Simulation summary

According to PBEsol (partly with r²SCAN force constants) + T-matrix and Boltzmann transport, the Ni$_\text{Ga}$ defect in corundum-type gallium(III) oxide (q = -1, S = 2/2, n$_{def}$ = 1×10²⁰ cm⁻³, without phonon–carrier scattering, orientational average) (remark: the same calculation in r2SCAN missed its lab check on dopants that give free carriers; the defect's scattering is probably a little low; leaves out scattering by the defect's spin or reorientation) has a κ$_{lat}$ at room temperature with the defect modeled as a pure force-constant perturbation of 15.0 W/mK.

According to HSE06 (partly with r²SCAN force constants) + T-matrix and Boltzmann transport, Ge on Te's site in ZnTe (F-43m) (charge -2, no free-carrier scattering, 1e20 defects/cm³) (remark: the same calculation in r2SCAN missed its lab check on dopants that give free carriers; the defect's scattering is probably a little low; the change in the bonds probably reaches beyond the atoms calculated) has a κ$_{ph}$ at room temperature for a 20 nm phonon-boundary scattering length of 2.52 W/mK, a κ$_{ph}$ at room temperature for a 100 nm phonon-boundary scattering length of 5.18 W/mK and a κ$_{ph}$ at room temperature for a 1000 nm phonon-boundary scattering length of 10.2 W/mK.

At the r²SCAN + T-matrix and Boltzmann transport level, La on In's site in bixbyite In2O3 (Ia-3) (C2-symmetric In site, charge +2, no free-carrier scattering, 1e20 defects/cm³) (remark: this method missed its lab check on dopants that give free carriers; rough, as an atom is too loosely held to be harmonic) shows a LTC at room temperature with the defect modelled solely by its mass difference ΔM of 13.3 W/mK.

At the r²SCAN + T-matrix and Boltzmann transport level, the F$_\text{i}$ defect in indium gallium zinc oxide (R3m) (ordered model, q = -1, n$_{def}$ = 1×10²⁰ cm⁻³, without phonon-carrier scattering) (remark: this method missed its lab check on dopants that give free carriers; the defect's scattering is probably a little low; the real, disordered material conducts heat much less well) shows a phonon thermal conductivity parallel to the c-axis at room temperature of 15.5 W/mK.

At the r²SCAN + T-matrix and Boltzmann transport level, Er on Hf's site in monoclinic HfO2 (P21/c) (charge -1, no free-carrier scattering, 1e20 defects/cm³, averaged over directions) (remark: this method missed its lab check on dopants that give free carriers; the host's anharmonic force constants fit less well than usual) shows a LTC at room temperature with the defect modelled solely by its mass difference ΔM of 13.0 W/mK.

According to r²SCAN + T-matrix and Boltzmann transport, the B$_\text{Se}$ defect in zinc-blende ZnSe (charge state -1, 2 unpaired electrons, free-carrier scattering neglected, defect concentration 1 × 10²⁰ cm⁻³) (remark: this method missed its lab check on dopants that give free carriers; leaves out scattering by the defect's spin or reorientation) has a LTC at room temperature with the defect modelled solely by its mass difference ΔM of 16.5 W/mK.

At the PBEsol (partly with r²SCAN force constants) + T-matrix and Boltzmann transport level, the Ca$_\text{C}$ defect in carbon (Fd$\bar{3}$m) (uncharged defects, concentration 1×10^20 cm^-3) (remark: the same calculation in r2SCAN missed its lab check; rough, as its electronic state depends on the k-points; the force constants are rough; sensitive to a small gap between the defect's levels) shows a LTC at room temperature with the defect modelled solely by its mass difference ΔM of 821 W/mK and a κ$_{lat}$ at room temperature with the defect modeled as a pure force-constant perturbation of 562 W/mK.

According to PBEsol (partly with r²SCAN force constants) + T-matrix and Boltzmann transport, Pd on Al's site in wurtzite AlN (P63mc) (charge -3, no free-carrier scattering, 1e20 defects/cm³, averaged over directions) (remark: the same calculation in r2SCAN missed its lab check on dopants that give free carriers; the defect's scattering is probably a little low; from a small supercell, whose images affect the defect strongly; rough, as an atom is too loosely held to be harmonic) has a κ$_{ph}$ at room temperature for a 20 nm phonon-boundary scattering length of 23.4 W/mK, a κ$_{ph}$ at room temperature for a 100 nm phonon-boundary scattering length of 42.8 W/mK and a κ$_{ph}$ at room temperature for a 1000 nm phonon-boundary scattering length of 65.7 W/mK.

At the HSE06 (partly with r²SCAN force constants) + T-matrix and Boltzmann transport level, As on O's site in rutile SnO2 (P42/mnm) (charge +3, As relaxed off the site, like an interstitial beside a vacancy, no free-carrier scattering, 1e20 defects/cm³, averaged over directions) (remark: the same calculation in r2SCAN missed its lab check on dopants that give free carriers; the defect's scattering is probably a little low) shows a κ$_{ph}$ at room temperature for a 20 nm phonon-boundary scattering length of 8.01 W/mK, a κ$_{ph}$ at room temperature for a 100 nm phonon-boundary scattering length of 11.7 W/mK and a κ$_{ph}$ at room temperature for a 1000 nm phonon-boundary scattering length of 16.2 W/mK.

According to HSE06 (partly with r²SCAN force constants) + T-matrix and Boltzmann transport, Hf on In's site in wurtzite InN (P63mc) (charge +1, no free-carrier scattering, averaged over directions) (remark: the same calculation in r2SCAN missed its lab check on dopants that give free carriers; the defect's scattering is probably a little low) has a κ$_{lat}$(300 K) at a defect concentration of 1×10¹⁷ cm⁻³ of 132 W/mK, a phononic thermal conductivity at room temperature with 1 × 10¹⁸ defects per cubic centimeter of 132 W/mK, a phononic thermal conductivity at room temperature with 1 × 10¹⁹ defects per cubic centimetre of 128 W/mK, a lattice thermal conductivity κ$_L$ (300 K, 1e20 defects/cm³) of 103 W/mK and a κ$_{ph}$ (T = 300 K, n$_{def}$ = 1 × 10²¹ cm⁻³) of 47.2 W/mK.

At the HSE06 (partly with r²SCAN force constants) + T-matrix and Boltzmann transport level, Ga on Be's site in wurtzite BeO (P63mc) (charge -1, no free-carrier scattering, averaged over directions) (remark: the same calculation in r2SCAN missed its lab check on dopants that give free carriers; the defect's scattering is probably a little low) shows a κ$_{lat}$(300 K) at a defect concentration of 1×10¹⁷ cm⁻³ of 381 W/mK, a phononic thermal conductivity at room temperature with 1 × 10¹⁸ defects per cubic centimeter of 369 W/mK, a phononic thermal conductivity at room temperature with 1 × 10¹⁹ defects per cubic centimetre of 294 W/mK, a lattice thermal conductivity κ$_L$ (300 K, 1e20 defects/cm³) of 115 W/mK and a κ$_{ph}$ (T = 300 K, n$_{def}$ = 1 × 10²¹ cm⁻³) of 26.8 W/mK.

At the r²SCAN + T-matrix and Boltzmann transport level, the Ta$_\text{Ga}$ defect in zinc-blende gallium(III) arsenide (F$\bar{4}$3m) (charge state +2, free-carrier scattering neglected) (remark: this method missed its lab check on dopants that give free carriers; the defect's scattering is probably a little low) shows a κ$_{lat}$(300 K) at a defect concentration of 1×10¹⁷ cm⁻³ of 42.5 W/mK, a phononic thermal conductivity at room temperature with 1 × 10¹⁸ defects per cubic centimeter of 41.8 W/mK, a phononic thermal conductivity at room temperature with 1 × 10¹⁹ defects per cubic centimetre of 36.6 W/mK, a lattice thermal conductivity κ$_L$ (300 K, 1e20 defects/cm³) of 20.7 W/mK and a κ$_{ph}$ (T = 300 K, n$_{def}$ = 1 × 10²¹ cm⁻³) of 7.60 W/mK.

At the PBEsol (partly with r²SCAN force constants) + T-matrix and Boltzmann transport level, the Na$_\text{C}$ defect in 4H-silicon carbide (P6$_3$mc) (4H, h-site C, charge +2, 1 unpaired electron, Na relaxed away from the site like an interstitial beside a vacancy, defect density 1e20 cm⁻³, without free-carrier scattering, averaged over crystal directions) (remark: the same calculation in r2SCAN missed its lab check on dopants that give free carriers; the defect's scattering is probably a little low; leaves out scattering by the defect's spin or reorientation; may not be converged in the phonon mesh; from a small supercell, whose images affect the defect strongly; rough, as a distortion around the defect is nearly unstable; sensitive to a small gap between the defect's levels) shows a κ$_{ph}$ at room temperature for a 20 nm phonon-boundary scattering length of 22.5 W/mK, a κ$_{ph}$ at room temperature for a 100 nm phonon-boundary scattering length of 43.7 W/mK and a κ$_{ph}$ at room temperature for a 1000 nm phonon-boundary scattering length of 69.1 W/mK.

At the HSE06 (partly with r²SCAN force constants) + T-matrix and Boltzmann transport level, the Sr$_\text{Si}$ defect in beta-silicon nitride (orientationally averaged, -2 charge state, Sr displaced on relaxation into an interstitial–vacancy-like pair, without phonon–carrier scattering) (remark: the same calculation in r2SCAN missed its lab check on dopants that give free carriers; the defect's scattering is probably a little low; this method makes the pure crystal's conductivity far too high) shows a κ$_{lat}$(300 K) at a defect concentration of 1×10¹⁷ cm⁻³ of 203 W/mK, a phononic thermal conductivity at room temperature with 1 × 10¹⁸ defects per cubic centimeter of 193 W/mK, a phononic thermal conductivity at room temperature with 1 × 10¹⁹ defects per cubic centimetre of 147 W/mK and a lattice thermal conductivity κ$_L$ (300 K, 1e20 defects/cm³) of 62.3 W/mK.

According to r²SCAN + T-matrix and Boltzmann transport, the Zr$_\text{Al}$ defect in B3 aluminum antimonide (1×10²⁰ cm⁻³ of defects in the +1 charge state, neglecting phonon-carrier scattering) (remark: this method missed its lab check on dopants that give free carriers) has a LTC at room temperature with the defect modelled solely by its mass difference ΔM of 41.2 W/mK.

According to PBEsol (partly with r²SCAN force constants) + T-matrix and Boltzmann transport, the B$_\text{i}$ defect in diamond-cubic germanium (1×10²⁰ cm⁻³ of defects in the -1 charge state, neglecting phonon-carrier scattering) (remark: the same calculation in r2SCAN missed its lab check on dopants that give free carriers; rough, as its electronic state depends on the k-points; the host's gap nearly or wholly closes in this functional; sensitive to a small gap between the defect's levels) has a κ$_{lat}$ at room temperature with defect-induced IFC changes alone (defect mass set to zero) of 25.3 W/mK.

According to PBEsol (partly with r²SCAN force constants) + T-matrix and Boltzmann transport, the Pt$_\text{Al}$ defect in sapphire (aluminum oxide) (off-site Pt, q = -3, direction-averaged, carrier scattering not included) (remark: the same calculation in r2SCAN missed its lab check on dopants that give free carriers; the defect's scattering is probably a little low; may not be converged in the phonon mesh; rough, as it's largely extrapolated to long waves) has a κ$_{ph}$ (T = 300 K, n$_{def}$ = 1 × 10²¹ cm⁻³) of 6.45 W/mK.

At the r²SCAN + T-matrix and Boltzmann transport level, the O$_\text{Ge}$ defect in zinc-blende GeSi (q=-1, 1 unpaired electron, O off its site, interstitial-plus-vacancy-like, ordered cell, phonon–free-carrier scattering off) (remark: this method missed its lab check on dopants that give free carriers; leaves out scattering by the defect's spin or reorientation; the real, disordered material conducts heat much less well) shows a κ$_{lat}$(300 K) at a defect concentration of 1×10¹⁷ cm⁻³ of 127 W/mK, a phononic thermal conductivity at room temperature with 1 × 10¹⁸ defects per cubic centimeter of 119 W/mK, a phononic thermal conductivity at room temperature with 1 × 10¹⁹ defects per cubic centimetre of 81.9 W/mK and a lattice thermal conductivity κ$_L$ (300 K, 1e20 defects/cm³) of 33.0 W/mK.

At the HSE06 (partly with r²SCAN force constants) + T-matrix and Boltzmann transport level, the P$_\text{i}$ defect in periclase (magnesia) (charge state -1, free-carrier scattering neglected) (remark: the same calculation in r2SCAN missed its lab check on dopants that give free carriers; the defect's scattering is probably a little low) shows a κ$_{lat}$(300 K) at a defect concentration of 1×10¹⁷ cm⁻³ of 54.8 W/mK, a phononic thermal conductivity at room temperature with 1 × 10¹⁸ defects per cubic centimeter of 54.3 W/mK, a phononic thermal conductivity at room temperature with 1 × 10¹⁹ defects per cubic centimetre of 50.0 W/mK, a lattice thermal conductivity κ$_L$ (300 K, 1e20 defects/cm³) of 31.8 W/mK and a κ$_{ph}$ (T = 300 K, n$_{def}$ = 1 × 10²¹ cm⁻³) of 11.7 W/mK.

At the HSE06 (partly with r²SCAN force constants) + T-matrix and Boltzmann transport level, interstitial Mg in wurtzite ZnO (P63mc) (charge +2, no free-carrier scattering, 1e20 defects/cm³, averaged over directions) (remark: the same calculation in r2SCAN missed its lab check on dopants that give free carriers; the defect's scattering is probably a little low; rough, as an atom is too loosely held to be harmonic) shows a κ$_{ph}$ at room temperature for a 20 nm phonon-boundary scattering length of 8.02 W/mK, a κ$_{ph}$ at room temperature for a 100 nm phonon-boundary scattering length of 13.9 W/mK and a κ$_{ph}$ at room temperature for a 1000 nm phonon-boundary scattering length of 22.0 W/mK.

At the PBEsol (partly with r²SCAN force constants) + T-matrix and Boltzmann transport level, As on O's site in monoclinic ZrO2 (P21/c) (threefold O site, charge +5, As relaxed off the site, like an interstitial beside a vacancy, no free-carrier scattering, averaged over directions) (remark: the same calculation in r2SCAN missed its lab check on dopants that give free carriers; the defect's scattering is probably a little low; the host's anharmonic force constants fit less well than usual) shows a κ$_{lat}$(300 K) at a defect concentration of 1×10¹⁷ cm⁻³ of 10.7 W/mK, a phononic thermal conductivity at room temperature with 1 × 10¹⁸ defects per cubic centimeter of 10.6 W/mK, a phononic thermal conductivity at room temperature with 1 × 10¹⁹ defects per cubic centimetre of 9.95 W/mK, a lattice thermal conductivity κ$_L$ (300 K, 1e20 defects/cm³) of 6.93 W/mK and a κ$_{ph}$ (T = 300 K, n$_{def}$ = 1 × 10²¹ cm⁻³) of 3.20 W/mK.

According to PBEsol (partly with r²SCAN force constants) + T-matrix and Boltzmann transport, a Cu dopant on a B site in zincblende BP (F-43m, cubic) (-2 charge state, 1 × 10²⁰ defects per cm³, excluding phonon scattering by free carriers) (remark: the same calculation in r2SCAN missed its lab check on dopants that give free carriers; from a small supercell, whose images affect the defect strongly) has a LTC at room temperature with the defect modelled solely by its mass difference ΔM of 189 W/mK and a κ$_{lat}$ at room temperature with the defect modeled as a pure force-constant perturbation of 253 W/mK.

According to PBEsol (partly with r²SCAN force constants) + T-matrix and Boltzmann transport, Co on Ga's site in zinc-blende GaSb (F-43m) (charge -1, 3 unpaired electrons, no free-carrier scattering, 1e20 defects/cm³) (remark: the same calculation in r2SCAN missed its lab check on dopants that give free carriers; the defect's scattering is probably a little low; leaves out scattering by the defect's spin or reorientation; the host's gap nearly or wholly closes in this functional) has a κ$_{ph}$ at room temperature for a 20 nm phonon-boundary scattering length of 3.70 W/mK, a κ$_{ph}$ at room temperature for a 100 nm phonon-boundary scattering length of 7.81 W/mK and a κ$_{ph}$ at room temperature for a 1000 nm phonon-boundary scattering length of 15.4 W/mK.

According to r²SCAN + T-matrix and Boltzmann transport, a vanadium-for-In substitution in zinc-blende indium(III) arsenide (F$\bar{4}$3m) (neutral charge state, spin moment 2 μ$_B$, defect density 1×10²⁰ cm⁻³) (remark: this method missed its lab check; leaves out scattering by the defect's spin or reorientation; the host's gap nearly or wholly closes in this functional) has a κ$_{ph}$ at room temperature for a 20 nm phonon-boundary scattering length of 2.91 W/mK, a κ$_{ph}$ at room temperature for a 100 nm phonon-boundary scattering length of 6.07 W/mK and a κ$_{ph}$ at room temperature for a 1000 nm phonon-boundary scattering length of 12.0 W/mK.